[r2SCAN + SOC] Ca₂Cu₂Ga [Immm], structure optimized with r2SCAN, axes chosen so that c > b > a: product ρλ of resistivity and mean free path (constant mean free path, along a) = 10.6 ×10⁻¹⁶ Ω m², product ρλ of resistivity and mean free path (constant mean free path, along b) = 16.4 ×10⁻¹⁶ Ω m², product ρλ of resistivity and mean free path (constant mean free path, along c) = 37.5 ×10⁻¹⁶ Ω m², product ρλ of resistivity and mean free path (constant mean free path, from the conductivity's mean over directions) = 16.5 ×10⁻¹⁶ Ω m²
[r2SCAN meta-GGA] alpha-quartz SiO₂ [P3₂21], B-on-Si substitution next to interstitial Cu, charge +1, C1 symmetry, local vibrational mode: the 3rd highest of 3, in a phonon gap: share of the mode's kinetic energy (on an O 1.59 Å from the defect's B) = 0.05, share of the mode's kinetic energy (on a nearby Si, the 3rd highest in share of 3 such) = 0.02, angle of the motion from the c axis (for the defect's B) = 32 degrees
[r2SCAN meta-GGA] amorphous In-Zn oxide (In:Zn = 1:1), In atom (bonded to 6 O at 2.16 to 2.25 Å), defect-free, quenched sample 3 (remark: such values missed their lab check, which had only other elements; a learned potential made the glass): quadrupole coupling C_Q of ¹¹⁵In = 122 MHz, field-gradient asymmetry η = 0.68
[r2SCAN+rVV10 with PBEsol's Born charges and ε∞] TiO₂:Al,Ta (rutile, 1 Al_Ti + 1 Ta_Ti in 8 f.u.), lowest-energy site configuration examined, film of (110) orientation biaxially strained to +2%, P1 space group, axes as in ideal rutile with b ≥ a, single domain at 0 K with the cell held fixed (remark: this method missed its lab check; for one orientation of the dopants; the cell is polar, so this may be a frozen ferroelectric's response; undoped rutile TiO2 comes out much too soft): lowest principal static permittivity = 149, middle principal static permittivity = 187, highest principal static permittivity = 433
[LAK on r2SCAN geometries] non-crystalline In–Ga–Zn oxide with [In]:[Ga]:[Zn] = 1:4:1, Ga atom (bonded to 5 O; 2.70 Å from the defect) at an O vacancy holding two H (charge +2; as one H on metal and a hydroxyl; the missing O was bonded to 1 In and 2 Ga; nearest metals Ga at 1.6 Å, Ga at 2.0 Å, In at 2.6 Å, Ga at 3.2 Å and Ga at 3.3 Å) (remark: such values missed their lab check; a learned potential made the glass): quadrupole coupling C_Q of ⁷¹Ga = -24.5 MHz
[a collision-limit estimate on ωB97M-V//PBE0-D3(BJ)] gas-phase reaction TaCl4(OSiH3) → TaCl3(OSiH3) + Cl (remark: not checked against measurements): log10 of an upper bound on the high-pressure rate constant in s⁻¹ (200 °C) = -23.0, log10 of an upper bound on the high-pressure rate constant in s⁻¹ (300 °C) = -16.0, log10 of an upper bound on the high-pressure rate constant in s⁻¹ (400 °C) = -11.0
[r2SCAN with HSE06 band edges] HfZrO₄ [Cmmm], interstitial N (remark: a lower state may be missing; the host's gap may be too narrow): transition level above valence band (+3/+2) = 1.31 eV, transition level below conduction band (+3/+2) = 3.98 eV, transition level above valence band (-1/-3) = 3.31 eV, transition level below conduction band (-1/-3) = 1.99 eV
[r2SCAN+rVV10] clean GaN(0001)-2×2 with Ga adatoms, band of the bend of GaH bonded to three N (mixed with the wag of H bonded to two Ga; 2 modes per cell) at the reacting site after the step H2(g) → H* + H* (at an adatom and the nearest rest atom (bare Ga and bare Ga)), simulation cell of 1.0 nm² (remark: the product may have lower forms; less sure, as it couples to atoms that were held): harmonic wavenumber (intensity-weighted mean) = 584 cm-1, harmonic wavenumber with D in place of H = 414 cm-1